First-principles data

Formula & Space group & System & Theory & Remark & Magnetic moment [μB/atom] \\
\hline
tetragonal MnNi$_{2}$(001) surface & I4$_{1}$/amd & 5.4 Å film & LDA & - & 1.43 \\
Cu8Sb & - & (110) film, about 11 Å thick, with Mn for the outermost Cu & HISS & - & 1.46 \\
tetragonal Ni$_{9}$Al$_{2}$Ga & P4/mmm & - & TASK & - & 0.23 \\
tetragonal FePt$_{2}$Ni & I$\bar{4}$m2 & - & PBEsol & - & 1.07 \\
orthorhombic CoPd$_{5}$(100) surface & Cmmm & 5.7 Å film & HSE06 & - & 0.70 \\
orthorhombic MnFe$_{3}$Co$_{2}$(010) surface & Cmmm & 11.9 Å film & r²SCAN+rVV10 & - & 2.53 \\
Ca6VS4O4 & I4/mmm & - & HSE06 & - & 0.07 \\
hexagonal vanadium monosulfide(11$\bar{2}$0) surface & P$\bar{6}$m2 & 7.8 Å film & LDA & - & 0.40 \\
trigonal CrFe$_{3}$Sb$_{4}$(10$\bar{1}$0) surface & P$\bar{3}$m1 & 6.8 Å film & PBEsol & - & 0.99 \\
rhombohedral Fe$_{3}$Ir & R$\bar{3}$m & - & HSE06 & - & 2.45 \\
cobalt(III) selenide & - & thin (0001)-oriented layer, about 10 Å thick, with Fe for the outermost Co & HSE06 & - & 0.14 \\
cubic Ba$_{2}$LaRhO$_{6}$ & Fm$\bar{3}$m & - & HSE06 & - & 0.20 \\
gadolinia & - & thin (11$\bar{2}$0)-oriented layer, about 7 Å thick, with La for the outermost Gd & r2SCAN & - & 1.40 \\
cubic Ni$_{8}$N(111) surface & Fm$\bar{3}$m & 4.1 Å film & r²SCAN+rVV10 & doubtful & 0.43 \\
FeTlK$_{2}$O$_{4}$ & No. 82 & - & PBEsol & not the ground state & 0.62 \\
Fe5Ge & P-3m1 & (11-20) surface, 4.0 Å film & SOGGA & - & 2.00 \\
hexagonal Ni$_{3}$Fe(0001) surface & P6$_{3}$/mmc & 4.0 Å film & SCAN+rVV10 & doubtful & 1.38 \\
WNi4 & C2/m & - & PBEsol & - & 0.32 \\
rhombohedral Co$_{3}$Ag$_{3}$Cu & R3m & - & r2SCAN & - & 0.81 \\
monoclinic PdCuBr$_{6}$ & C2/m & two-dimensional structure, 2 layers & HSE06+D3(BJ) & - & 0.12 \\
monoclinic SbVO$_{4}$(001) surface & P2$_{1}$/c & 5.2 Å film & WC & not the ground state & 0.00 \\
tetragonal Ni$_{3}$Cu(110) surface & P4/mmm & 5.2 Å film & vdW-DF-cx & - & 0.48 \\
rhombohedral W$_{6}$Fe$_{7}$(10$\bar{1}$1) surface & R$\bar{3}$m & 8.0 Å film & r2SCAN & - & 1.36 \\
cubic manganese aluminum(110) surface & Pm$\bar{3}$m & 10.3 Å film & r²SCAN+rVV10 & - & 1.70 \\